Calculated properties

r2SCAN+rVV10 run on alpha-cristobalite SiO2 (101) surface carrying 4.9 × 10¹⁴ single silanols/cm², band of the symmetric N-H stretch of NH2 bonded to Mo (one mode per cell) at the reacting site after the step O-MoCl4* + NH3 → O-MoCl3(NH2)* + HCl (earlier: MoCl5 binds at O-H and loses Cl as HCl), computational cell 1.6 nm² in area (remark: the product may have lower forms) finished: mean bond length ⟨r⟩ of the stretching bonds = 1.016 angstrom, Cartesian interatomic force constant along the bond = 40.8 eV/Å²
r2SCAN+rVV10 run on clean Si(001)-(2×1) surface, band of the symmetric Ge-Si stretch of SiH2 bonded to two Ge (one mode per cell) at the reacting site after the step SiH2(g) → SiH2* (at the two atoms of one dimer (bare Ge and bare Ge)), computational cell 2.4 nm² in area (remark: the product may have lower forms) finished: mean bond length ⟨r⟩ of the stretching bonds = 2.343 angstrom, Cartesian interatomic force constant along the bond = 9.1 eV/Å²